DFT results

## AcAlGaH [P3m1, no. 156], temperature: 300, bands: hse06, carriers: holes, doping: 19
r2SCAN's bands fitted to HSE06's (with spin-orbit coupling) results
Eg used (HSE06+SOC): 0.21 eV

## BiBr6Cs2Na [I4/m, no. 87], temperature: 300, bands: hse06, carriers: holes, doping: 19
r2SCAN's bands fitted to HSE06's (with spin-orbit coupling) results
Eg used (HSE06+SOC): 3.13 eV

## MoSSe [P-6m2, no. 187], temperature: 300, bands: hse06, carriers: holes, doping: 19
r2SCAN's bands fitted to HSE06's (with spin-orbit coupling) results
Eg used (HSE06+SOC): 1.06 eV

## Li2MgH4 [Fd-3m], temperature: 600, bands: hse06, carriers: holes, doping: 21
r2SCAN's bands fitted to HSE06's (with spin-orbit coupling) results
Eg used (HSE06+SOC): 4.94 eV

## Cl3IPd2 [P1, no. 1], temperature: 300, bands: hse06, carriers: holes, doping: 19
r2SCAN's bands fitted to HSE06's (with spin-orbit coupling) results
Eg used (HSE06+SOC): 1.33 eV

## AlBaGeH [P3m1, no. 156], temperature: 300, bands: hse06, carriers: holes, doping: 19
r2SCAN's bands fitted to HSE06's (with spin-orbit coupling) results
Eg used (HSE06+SOC): 1.14 eV

## Be2GeO4 [P-1, no. 2], temperature: 300, bands: hse06, carriers: electrons, doping: 19
r2SCAN's bands fitted to HSE06's (with spin-orbit coupling) results
Eg used (HSE06+SOC): 5.50 eV

## BeClI [Cmmm, no. 65], temperature: 300, bands: hse06, carriers: holes, doping: 19
r2SCAN's bands fitted to HSE06's (with spin-orbit coupling) results
Eg used (HSE06+SOC): 5.15 eV

## CaH6LaRe [F-43m, no. 216], temperature: 300, bands: hse06, carriers: holes, doping: 19
r2SCAN's bands fitted to HSE06's (with spin-orbit coupling) results
Eg used (HSE06+SOC): 2.40 eV

## NaS2Sc [R-3m, no. 166], temperature: 300, bands: hse06, carriers: holes, doping: 19
r2SCAN's bands fitted to HSE06's (with spin-orbit coupling) results
Eg used (HSE06+SOC): 2.70 eV

## O12Pb4Ti3Zr [I4mm, no. 107], temperature: 300, bands: hse06, carriers: holes, doping: 19
r2SCAN's bands fitted to HSE06's (with spin-orbit coupling) results
Eg used (HSE06+SOC): 3.25 eV

## corundum-type Mg4O9Ta2, temperature: 300, bands: hse06, carriers: holes, doping: 19
r2SCAN's bands fitted to HSE06's (with spin-orbit coupling) results
Eg used (HSE06+SOC): 5.91 eV